Computed values

- Ni$_{2}$Si(102) surface (space group Pnma), outer planes as cut: Ni2/Ni2/Ni/Ni at depths of 0.0/0.3/0.8/1.2 Å, axes: 5.0 × 3.7 × 7.0 Å: r²SCAN+rVV10//rev-vdW-DF2 (remark: not checked against measurements) work function φ 4.86 eV [measured: Ni2Si (Pnma): work function 4.94 eV]
- Ru(0001) (clean surface), reaction [C6H15O3Si]* + MoO2Cl2 → Cl* + [C6H15O3Si]MoO2Cl* at a full inhibitor layer of trimethoxy(propyl)silane (bound by Si(nPr)(OMe)3 → SiC6H15O3* + ½ H2; 1.9 per nm²), 1.57 nm² supercell: rev-vdW-DF2//r²SCAN+rVV10 (remark: not checked against measurements; the top may be a constrained point on the way into the layer) E$_{TS}$ relative to the separated reactants 0.06 eV
- GaAs (space group F$\bar{4}$3m), antiphase boundary on (110), with in-plane displacement from the ideal configuration, biaxial strain ε$_{∥}$ = +2%: r2SCAN (remark: not checked against measurements) fault energy per unit area 455 mJ/m²
- 3-monolayer-thick MoS$_{2}$ film stacked AbA/BcB/CbC from bottom to top, stacking sequence read from the bottom up, capital letters denote anions: rev-vdW-DF2 with spin-orbit coupling (remark: not checked against measurements) energy of the valence band top at the Gamma point measured from the vacuum level above -5.612 eV, layer 1 character of the valence-band maximum (bottom layer = 1) 19 %, layer 2 character of the valence-band maximum (bottom layer = 1) 60 %, layer 3 character of the valence-band maximum (bottom layer = 1) 21 %, CB edge position (0.53 of the way from the zone centre to K) vs. top vacuum level -4.563 eV, fraction of the CBM state localized on layer 1 from the bottom 36 %
- wurtzite AlN (space group P63mc), vacancy of Al next to a vacancy of N, charge -1, spin 1/2, about Cs symmetry, nucleus: N with 4 Al at 1.85 to 1.91 Å, 1.85 Å from the atom with the most spin, mean of 2 alike, the lower in isotropic coupling's size of 2 such: HSE06 PAW-sphere p spin population of the atom 0.016 electrons
- amorphous In-Ga-Zn-O (In:Ga:Zn = 10:1:1), O atom (bonded to 2 In and 1 Ga; 3.20 Å from the defect) at an O vacancy (charge 0; the missing O was bonded to 2 In and 1 Ga; nearest metals Ga at 1.8 Å, In at 2.1 Å, In at 2.6 Å, In at 3.1 Å and In at 3.2 Å): HSE06 on r²SCAN geometries (remark: such values missed their lab check; a learned potential made the glass; it may ionize in a larger cell) ¹⁷O quadrupole coupling constant (C_Q) 5.07 MHz
- β-Si$_{3}$N$_{4}$(0001) with surface group densities of 6.0 nm⁻² (OH) and 6.0 nm⁻² (NH), reaction O-H* + HfCp2Cl2 → O-Hf(C5H5)2Cl* + HCl (HfCp2Cl2 = dichlorobis(cyclopentadienyl)hafnium), 1.50 nm² supercell: r²SCAN+rVV10 (remark: the saddle may be that of another motion; the slab has a lower form) d$_{TS}$(H–Cl) of the bond formed in the reaction 1.29 Å, d$_{TS}$(Hf–O) of the bond formed in the reaction 2.05 Å, d$_{TS}$(O–H) of the bond cleaved in the reaction 2.32 Å, d$_{TS}$(Hf–Cl) of the bond cleaved in the reaction 3.85 Å, minimum possible magnitude of the transition state's imaginary frequency 231 cm⁻¹, ΔE$_{ZPE}$ of the transition state with respect to the isolated reactants -0.08 eV
- reduced-density amorphous InGaZnO$_{4}$ (ρ = 5.53 g cm⁻³), 10 non-hydroxyl O atoms (those within 4 Å of the defect) at interstitial H (charge +1; as a hydroxyl; nearest metals Zn at 2.5 Å, Zn at 2.5 Å, In at 2.8 Å, Zn at 3.4 Å and In at 3.5 Å): r2SCAN (remark: not checked against measurements; a learned potential made the glass; without the cell's charged background, about 0.2 eV higher per unit of positive charge) mean initial-state O 1s core-level shift (CLS) in binding energy vs. the same atoms without the defect 0.16 eV
- InGaZnO$_{4}$ (R3m) with [Si_Zn] = 7.7×10²⁰ cm⁻³ (6.25% of all Zn sites), gallium and zinc occupying different crystal layers, neutral dopant superlattice, r2SCAN cell parameters of the undoped host, site symmetry m (C$_{s}$), SOC excluded: r2SCAN (remark: the same calculation in HSE06 missed its lab check) calculated change in E$_{g}$ with doping (host-like valence edge to host-like conduction edge) -0.012 eV
- one N atom replacing one O atom in amorphous In-Ga oxide (In:Ga atomic ratio 1:2), charge +1, as N bonded to an O, with O bonded to Ga at 1.87 Å, In at 2.21 Å, and N bonded to Ga at 1.94 Å, In at 2.20 Å, In at 2.28 Å: r2SCAN (remark: a learned potential made the glass) oxygen–nitrogen bond length 1.500 Å, highest harmonic wavenumber of the defect with the host atoms frozen 832 cm⁻¹, QTAIM charge of that O atom -0.89 e, QTAIM charge of that N atom -0.89 e
- aqueous [Ru(C$_{2}$H$_{7}$NO)(H$_{2}$O)$_{4}$]³⁺ ion, octahedral, doublet, ligand bound by 1 alcohol OH and 1 amine N, protonated at coordinated alcohol O; ligand, in any protonation state: ethanolamine: B3LYP-D4/C-PCM with no outer waters highest ν$_{harm}$ 3792 cm⁻¹
- C on O's site in a stack of orthorhombic Hf0.5Zr0.5O2 between TiN(111) electrodes, 1.4 Å from the electrode's outer plane at interface 1, at a site bonded to 3 Ti + 1 Zr, 6.3×10¹³ per cm²: r2SCAN (remark: one site in one model; the defect moves or rebonds away from this site) defect-to-electrode electron transfer (Bader charge analysis) -0.25, minimum bond length at the C atom (C–Ti bond) 2.13 Å, Bader charge on C -2.03 e
- O2 adsorbed on Ni/Si-terminated NiSi(010) (axes b < a < c): detailed balance with unit sticking on optB88-vdW//rev-vdW-DF2 (remark: the same calculation in rev-vdW-DF2 missed its lab check on binding energies; some starts fell apart, so it may be short-lived) log10(k$_{des}$/s⁻¹) at 200 °C -18.9, log10(k$_{des}$/s⁻¹) at 300 °C -12.8, log10(k$_{des}$/s⁻¹) at 400 °C -8.5
- the reaction AlHCl* → AlH* + Cl* on Mo(110): r²SCAN+rVV10//rev-vdW-DF2 (remark: this method puts whole depositions too far uphill) reaction energy with each species adsorbed separately -0.14 eV
- pair of neutral He and Lu atoms in vacuum, lowest-energy spin-unrestricted solution found: scalar-relativistic r²SCAN (remark: spin-contaminated, so the true ground state's may differ) number of unpaired electrons (n$_{α}$ − n$_{β}$) at r = 0.1 Å 3, number of unpaired electrons (n$_{α}$ − n$_{β}$) at r = 0.125 Å 3, number of unpaired electrons (n$_{α}$ − n$_{β}$) at r = 0.15 Å 3, number of unpaired electrons (n$_{α}$ − n$_{β}$) at r = 0.2 Å 3
- clean In$_{2}$O$_{3}$(111), bixbyite (D5_3) structure, ligand transfer O* + COF2 → O-COF* + F*, which hands F to a top In atom (originally bonded to 5 O), 1.78 nm² surface cell: ωB97M-V//r²SCAN+rVV10 (remark: not checked against measurements; the ligand ends on another atom) reaction energy from the separated reactants to the product, at the best site found -2.60 eV